First-principles data

clean Co(0001) surface, reaction Ru(EtCp)2 → C14H17Ru* + H* (by C-H scission; Ru(EtCp)2 = bis(ethylcyclopentadienyl)ruthenium) at a full inhibitor layer of butanal (bound by butanal → C4H7O* + ½ H2; 6.1 per nm²), 1.47 nm² supercell, gas pressure 10 Pa by transition-state theory on optB88-vdW//r2SCAN+rVV10 (remark: not checked against measurements; a structure isn't fully relaxed; from a constrained structure, not a true saddle; the inhibitors move aside, over an unknown barrier; with estimated vibrations) → Arrhenius activation energy of the reaction from the adsorbed state (250 °C) 4.16 eV, log10 of the rate constant of the reaction from the adsorbed state in s⁻¹ (250 °C) -27.0, log10 of the reaction probability per collision (250 °C) -39.8
cyclo[CCCHCHCH] adsorbed on Mo/Si-terminated tetragonal MoSi2(110) by r2SCAN+rVV10//rev-vdW-DF2 (remark: the same calculation in rev-vdW-DF2 missed its lab check) → formation energy (against CH4(g) and H2(g)) 5.39 eV
diamond cubic Si (space group Fd-3m), Au on Si's site next to N on Si's site, charge -1, spin 1/2, about Cs symmetry, nucleus: Au with 3 Si at 2.36 to 2.38 Å, part of the defect and with the most spin by PBEsol on HSE06 geometries (remark: transition-metal guests' couplings missed their lab check; the orbital term is left out, and may be large) → isotropic ¹⁹⁷Au hyperfine coupling a -15.5 MHz, axial ¹⁹⁷Au hyperfine coupling b (A∥ = a + 2b) 16.1 MHz
Pd<sub>2</sub>Zn (space group Pnma, no. 62), r2SCAN-relaxed structure, b < a < c by r2SCAN + Boltzmann transport with a constant mean free path (remark: not checked against measurements) → transverse orbital magnetoresistance Δρ/ρ (averaged over three axes, with field times mean free path at 100 T nm) 2.9 %, transverse orbital magnetoresistance Δρ/ρ (averaged over three axes, with field times mean free path at 1000 T nm) 49 %, longitudinal orbital magnetoresistance Δρ/ρ (averaged over three axes, with field times mean free path at 100 T nm) 0.88 %, longitudinal orbital magnetoresistance Δρ/ρ (averaged over three axes, with field times mean free path at 1000 T nm) 13 %
monolayer MoS<sub>2</sub> with 1.4 H per nm² adsorbed, reaction 1/2 H2(g) → H(surface), 1.40 nm² surface cell by r2SCAN+rVV10 (remark: not checked against measurements) → mean reaction energy (from zero up to this coverage) 1.49 eV
gaseous Al(tBu)2, name: bis(tert-butyl)aluminium by binary-encounter-Bethe (BEB) theory on Hartree-Fock orbitals with an ωB97M-V threshold (remark: not checked against measurements) → electron-impact ionization rate coefficient (Maxwellian electrons, kT = 2 eV) 1.4e-15 m³/s, electron-impact ionization rate coefficient (Maxwellian electrons, kT = 3 eV) 7.5e-15 m³/s, electron-impact ionization rate coefficient (Maxwellian electrons, kT = 5 eV) 3.9e-14 m³/s, electron-impact ionization rate coefficient (Maxwellian electrons, kT = 10 eV) 1.8e-13 m³/s
clean Ir(111) surface, C atom (bonded to 3 H and C; C-C 1.52 Å; 3.0 Å above the adsorbate-free surface's top heavy atom) of intact adsorbed AlEt3, surface concentration Γ = 0.98 nm⁻² by r2SCAN ΔSCF on r2SCAN+rVV10 geometries (remark: not checked against measurements; partly dissociated, with a bond stretched by over 18%) → core-level C 1s binding-energy shift (relative to C bonded to 3 H and C in gaseous AlEt3, after adding the adsorbate-free surface's work function) -0.75 eV, initial-state part of the C 1s shift (relative to C bonded to 3 H and C in gaseous AlEt3, after adding the adsorbate-free surface's work function) 1.60 eV, final-state (screening) part of the C 1s shift (relative to C bonded to 3 H and C in gaseous AlEt3, after adding the adsorbate-free surface's work function) -2.35 eV
OH-terminated amorphous SiO<sub>2</sub> (4.1 OH nm⁻²), band of the Si-O stretch of OH bonded to Si (mixed with the motion of the slab's own bonds; the higher in wavenumber of 2 such; 2 modes per cell) at the reacting site after the step O-H* + SiMe3(NMe2) → O-SiMe2(NMe2)* + CH4, cell area 1.5 nm² by DFT (PBEsol) (remark: such values missed their lab check in r2SCAN+rVV10; one small patch, and a learned potential made the glass; the product may have lower forms) → harmonic wavenumber (intensity-weighted mean) 979 cm-1
amorphous Ga-Zn-O with Ga:Zn = 2:1, O atom (neighbours Zn at 1.88 Å (which has 4 O), Zn at 1.91 Å (4 O), Zn at 1.95 Å (5 O); 2.32 Å from the defect) at an O vacancy (charge 0; the missing O was bonded to 2 Ga and 2 Zn; nearest metals Ga at 1.4 Å, Ga at 1.6 Å, Zn at 2.1 Å, Zn at 2.6 Å and Ga at 3.4 Å) by DFT (r2SCAN) (remark: not checked against measurements; a learned potential made the glass; with the core hole its sign may differ) → initial-state O 1s binding-energy shift (relative to its element's mean in the defect-free film) -0.97 eV, initial-state O 1s binding-energy shift (relative to the same atom without the defect) -0.34 eV
anatase (TiO<sub>2</sub>), Ca<sub>Ti</sub> defect by DD-RSH-CAM → emission width at 300 K (electron capture at charge -1) 0.82 eV
lanthanum-doped Hf<sub>0.5</sub>Zr<sub>0.5</sub>O<sub>2</sub> in the polar Pca2_1 phase, La on 6.25% of cation sites with compensating V_O on 1.56% of O sites, film orientation (001), -2% biaxial strain, single quasi-random Hf<sub>15</sub>Zr<sub>15</sub>La<sub>2</sub>O<sub>63</sub> supercell, lowest unconstrained path located for switching 32 formula units by HSE06 on r2SCAN+rVV10 geometries (remark: not checked against measurements) → switching barrier 36.0 meV per formula unit
zinc-blende InP (space group F-43m), interstitial Pd by DD-RSH-CAM (remark: a lower state may be missing; this method missed its lab check on levels) → emission width at 300 K (electron capture at charge +1) 0.23 eV